Within DFT-r2SCAN, silver(I) hexafluoroantimonate (R-3, No. 148) (at 6 GPa) is found to have a lowest q = 0 optical phonon frequency ν_opt (minus sign if imaginary) of 77.50 cm⁻¹, a mean clamped-ion dielectric constant of 2.483 and a directionally averaged long-wavelength refractive index of 1.576.